{"formula": "diamond cubic silicon", "sg": "Fd-3m", "case": "Pt_i defect, charge +1, spin 1/2, about C2h symmetry, nucleus: Si with 4 Si at 2.32 to 2.58 Å and 1 Pt at 2.39 Å, with the most spin, mean of 2 alike", "xc": "PBEsol on HSE06 geometries", "remark": "probably depends on the cell's size; the isotropic part lacks core polarization", "isotropic ²⁹Si hyperfine coupling a [MHz]": -8.50, "axial ²⁹Si hyperfine coupling b (A∥ = a + 2b) [MHz]": -8.04}